Calculated properties

## thermal ALD, film: Mo5Si3, starting surface: Mo5Si3(110), Si-terminated, pulse sequence: MoF5, SiH2Cl2, doses: 10 Pa for 2 s then 100 Pa for 10 s, with 5 s purges
a mean-field microkinetic model on optB88-vdW//rev-vdW-DF2 (worse than guessing on published processes) results
remark: this model missed its lab check; growth from the precursor alone may be false; some by-products' volatility is assumed; saturation is unsure, as dense layers rebuild the surface; self-limited growth, off the film's composition; the amount may depend on the film's assumed reach; growth that counts as self-limited may still rise with the dose
net Mo atom uptake per ALD cycle at 400 °C: 1.3 atoms/nm²
net Si atom uptake per ALD cycle at 400 °C: 2.6 atoms/nm²

## thermal MoO2Cl2/Si2Cl6/H2 ALD of MoSi2 on tetragonal MoSi2(110) with Mo/Si termination, doses: 10 Pa for 2 s then 100 Pa for 10 s then 100 Pa for 10 s, with 5 s purges
a mean-field microkinetic model on r²SCAN+rVV10//rev-vdW-DF2 (worse than guessing on published processes) results
remark: this model missed its lab check; some by-products' volatility is assumed; no growth of MoSi2, with solid SiO2 favoured; that may be false, as this functional puts deposition too far uphill
net Mo atom uptake per ALD cycle at 100 °C: 0.00 atoms/nm²
net Si atom uptake per ALD cycle at 100 °C: 0.00 atoms/nm²
net Mo atom uptake per ALD cycle at 200 °C: 0.00 atoms/nm²
net Si atom uptake per ALD cycle at 200 °C: 0.00 atoms/nm²

## thermal atomic layer deposition of Mo on Mo(111) from MoO2Br2 and CH3OH, with MoO2Br2 dosed first, doses: 10 Pa for 2 s then 100 Pa for 10 s, with 5 s purges
a mean-field microkinetic model on optB88-vdW//rev-vdW-DF2 (worse than guessing on published processes) results
remark: this model missed its lab check; a real surface may go on oxidising; self-limited growth
net Mo atom uptake per ALD cycle at 300 °C: 1.5 atoms/nm²
net Mo atom uptake per ALD cycle at 400 °C: 2.2 atoms/nm²